When niobium germanium carbide MAX phase [P63/mmc, #194] is calculated with anisotropic Eliashberg theory in r2SCAN, the superconducting transition temperature from anisotropic Eliashberg theory in r2SCAN, including any correction for spin-orbit coupling is 0.5 K. When La3As2Cl [Immm] is calculated with anisotropic Eliashberg theory in r2SCAN, the superconducting transition temperature from anisotropic Eliashberg theory in r2SCAN, including any correction for spin-orbit coupling is 0.0 K. When tetragonal Zr4CuGe [I422, #97] is calculated with anisotropic Eliashberg theory in r2SCAN, the superconducting transition temperature from anisotropic Eliashberg theory in r2SCAN, including any correction for spin-orbit coupling is 7.2 K. We ran anisotropic Eliashberg theory in r2SCAN on rhombohedral La2Zn15Al2 [R-3m, #166] and found that its superconducting transition temperature from anisotropic Eliashberg theory in r2SCAN, including any correction for spin-orbit coupling is 0.0 K. When tetragonal ordered Sr0.5Ca0.5Si2 [I-4m2, #119] (spin-orbit: if heavy) is calculated with anisotropic Eliashberg theory in r2SCAN, the superconducting transition temperature from anisotropic Eliashberg theory in r2SCAN, including any correction for spin-orbit coupling is 0.4 K. We ran anisotropic Eliashberg theory in r2SCAN on monoclinic Nb2S [C2/m, #12] and found that its superconducting transition temperature from anisotropic Eliashberg theory in r2SCAN, including any correction for spin-orbit coupling is 3.9 K. We ran anisotropic Eliashberg theory in r2SCAN on orthorhombic ScMoSi [Pnma, #62] and found that its superconducting transition temperature from anisotropic Eliashberg theory in r2SCAN, including any correction for spin-orbit coupling is 0.0 K. When AlB2-type niobium diboride [P6/mmm, #191] is calculated with anisotropic Eliashberg theory in r2SCAN, the superconducting transition temperature from anisotropic Eliashberg theory in r2SCAN, including any correction for spin-orbit coupling is 13.1 K. When rhombohedral Y2PS [R-3m, #166] (spin-orbit: if heavy) is calculated with anisotropic Eliashberg theory in r2SCAN, the superconducting transition temperature from anisotropic Eliashberg theory in r2SCAN, including any correction for spin-orbit coupling is 0.0 K. When orthorhombic Cu7Ag [Pmmm, #47] is calculated with anisotropic Eliashberg theory in r2SCAN, the superconducting transition temperature from anisotropic Eliashberg theory in r2SCAN, including any correction for spin-orbit coupling is 0.0 K. We ran anisotropic Eliashberg theory in r2SCAN on hexagonal Ti2GeN [P63/mmc, #194] and found that its superconducting transition temperature from anisotropic Eliashberg theory in r2SCAN, including any correction for spin-orbit coupling is 1.8 K. We ran anisotropic Eliashberg theory in r2SCAN on Ca2YO3 [Immm] and found that its superconducting transition temperature from anisotropic Eliashberg theory in r2SCAN, including any correction for spin-orbit coupling is 0.6 K. We ran anisotropic Eliashberg theory in r2SCAN on rhombohedral AlTiN2 [R-3m, #166] and found that its superconducting transition temperature from anisotropic Eliashberg theory in r2SCAN, including any correction for spin-orbit coupling is 2.5 K. We ran anisotropic Eliashberg theory in r2SCAN on CrB-type scandium monosilicide and found that its superconducting transition temperature from anisotropic Eliashberg theory in r2SCAN, including any correction for spin-orbit coupling is 0.0 K. When ZrPd2Cu [I4/mmm] is calculated with anisotropic Eliashberg theory in r2SCAN, the superconducting transition temperature from anisotropic Eliashberg theory in r2SCAN, including any correction for spin-orbit coupling is 0.0 K. We ran anisotropic Eliashberg theory in r2SCAN on tetragonal Ca2Zn [I4/mmm, #139] and found that its superconducting transition temperature from anisotropic Eliashberg theory in r2SCAN, including any correction for spin-orbit coupling is 0.0 K.